| Compound | Symmetry | Method | Volume [Å³/atom] |
|---|---|---|---|
| Eu2RhSi3 | C2221 | r²SCAN | 21 |